Computed values

We ran r2SCAN+rVV10 on In₂Ba₂Se₅ (Pbca) and found that its heat of formation is -1.52 eV/atom.

We ran r2SCAN+rVV10 on Th₃Ga₃CsTe₃ (C2/m) and found that its heat of formation is -1.13 eV/atom.